NiSi2 on AlAs(001) | r²SCAN with HSE06 band edges (remark: this method failed a lab check: a barrier's change between two contacts on one III–V crystal; this method failed a lab check: a barrier's change between two nitrides or other such compounds on Si or Ge) | electron barrier: 1.02 eV | hole barrier: 0.972 eV
film of Pnma lanthanum borate (011) on P42/mnm zinc fluoride (101) | r²SCAN+rVV10 | work of separation: 0.707 J/m² | shortest distance across: 2.08 Å | interface dipole: -1.24 eV
film of Fm-3m aluminum (111) on I4/mcm pentamolybdenum trisilicide (110) | r²SCAN+rVV10 | work of separation: 3.46 J/m² | shortest distance across: 2.58 Å | contact potential: -0.516 eV
R3m potassium nitrate (11-20) with a Fm-3m palladium (111) overlayer | r²SCAN+rVV10 with HSE06 band edges (remark: this method failed a lab check: a barrier's change between two metals on one substrate) | electron barrier: 1.46 eV | hole barrier: 3.59 eV
Im-3m Nb(110) on Pnma SrZrO3(001) | r²SCAN+rVV10 (remark: this method failed a lab check: work of separation) | work of separation: 2.00 J/m²
P-3m1 BaMg2As2(0001) on Fm-3m BaF2(111) | r²SCAN+rVV10 | work of separation: 1.22 J/m² | shortest distance across: 1.98 Å | interface dipole: 1.40 eV
film of Fm-3m cobalt (111) on Fm-3m silver (111) | r²SCAN+rVV10 | work of separation: 2.76 J/m² | shortest distance across: 2.52 Å | contact potential: 0.629 eV
film of Cmcm strontium pyrotantalate (010) on P42/mnm zinc fluoride (100) | r²SCAN+rVV10 | work of separation: 0.567 J/m² | shortest distance across: 2.00 Å | interface dipole: -1.57 eV
Im-3m Nb(100) on P42/mnm MgTa2O6(100) | r²SCAN+rVV10 | shortest distance across: 2.05 Å | interface dipole: -1.55 eV
P-4m2 InGaP2 (001) [zincblende (100)]/I4mm PZT 50/50 (110) [perovskite (100)] stack | r²SCAN+rVV10 with HSE06 band edges | valence offset (film less substrate): 1.34 eV
Tl3Ir in contact with amorphous alumina | r2SCAN (remark: a learned potential made the glass; this method failed a lab check: effective work function on HfO₂) | effective work function: 3.71 eV
InAs0.6875Sb0.3125/GaAs0.0625Sb0.9375 on GaAs0.0625Sb0.9375(001) | HSE06+SOC (remark: a layer has next to no gap) | electron barrier from the first layer into the second: 0.735 eV | hole barrier from the first layer into the second: -0.174 eV | theoretical first layer's gap: 0.000308 eV | theoretical second layer's gap: 0.561 eV